| crystal | symmetry | system | method | result | experiment |
|---|---|---|---|---|---|
| Ge₂SSeTe₂ | C2/m | - | PBE | density of states within about 0.4 eV of the Fermi level 0.352 states/eV per atom | - |
| WN | P6₃mc | initial symmetry P63mc | PBEsol+SOC | density of states within about 0.4 eV of the Fermi level 0.385 states/eV per atom | - |
| HfTiGe₂ | Pmmn | - | revPBE | density of states within about 0.4 eV of the Fermi level 0.501 states/eV per atom | - |
| NiAs-type MnSb | P6₃/mmc | ferromagnetic (0001) planes stacked antiferromagnetically | PBEsol | density of states within about 0.4 eV of the Fermi level 0.902 states/eV per atom; largest spin moment on one atom 3.300 μB | MnSb (NiAs type, P63/mmc): ordered moment 3.3 μB (powder, for Mn, 293 K, magnetic form factor extrapolated to zero scattering vector, neutron diffraction) |